DFT results

- TiV2Mo3B4 (Amm2), (120) surface: DFT (r2SCAN) work function Φ 4.58 eV
- Ce2Sb (I4/mmm), (211)-oriented surface: DFT (r2SCAN) work function Φ 2.91 eV
- LuPtSi (Pnma), (101) surface: DFT (r2SCAN) work function Φ 3.30 eV
- InMgLi (P6_3/mmc), (10-13)-oriented surface: DFT (r2SCAN) work function Φ 3.69 eV
- RhCa3C4 (C2/m), (100)-oriented surface: DFT (r2SCAN) work function Φ 1.73 eV
- Be2Co3Lu (P6/mmm), (20-21)-oriented surface: DFT (r2SCAN) work function Φ 3.99 eV
- Ti5TaC6 (C2/m), (131) surface: DFT (r2SCAN) work function Φ 4.17 eV
- L21 InHfAu2, (111)-oriented surface: DFT-PBEsol work function Φ 4.67 eV
- hexagonal ZrO, (10-11)-oriented surface: DFT (r2SCAN) work function Φ 3.14 eV
- CoFe (R-3m), (02-21)-oriented surface: DFT (r2SCAN) work function Φ 4.57 eV
- ZrCuLiTe3 (Pnma), (101)-oriented surface: DFT (r2SCAN) work function Φ 4.60 eV
- TlBi2Te (P4/mmm), (100) surface: r2SCAN+rVV10 work function Φ 3.89 eV
- L21 AlTaNi2, (110)-oriented surface, spin-paired calculation: DFT (r2SCAN) work function Φ 4.48 eV
- ε-Hf3N2, (01-15)-oriented surface: DFT (r2SCAN) work function Φ 3.26 eV
- NdZnGa3 (I-4m2), (100) surface: DFT (r2SCAN) work function Φ 4.10 eV
- Co4Tc3Ge (I4/mmm), (114)-oriented surface: DFT (r2SCAN) work function Φ 4.85 eV
- Rh2Y (Fd-3m), (311)-oriented surface: DFT (r2SCAN) work function Φ 3.77 eV
- Ga4Sr3 (Immm), (001)-oriented surface: DFT (r2SCAN) work function Φ 2.54 eV
- Ti6O (P-31c), (11-22)-oriented surface: DFT (r2SCAN) work function Φ 3.93 eV
- Al2Ni4Ti3 (P-3m1), (01-13)-oriented surface, spin-paired calculation: DFT (r2SCAN) work function Φ 4.45 eV
- U3CeO8 (Cmmm), (021)-oriented surface: DFT (r2SCAN) work function Φ 3.70 eV
- Hf5Ge3N (P63/mcm), (0001) surface: DFT (r2SCAN) work function Φ 3.31 eV
- MoZrSi (Pnma), (101)-oriented surface: DFT (r2SCAN) work function Φ 3.66 eV
- GaZr3C (Cmcm), (130)-oriented surface: DFT (r2SCAN) work function Φ 3.75 eV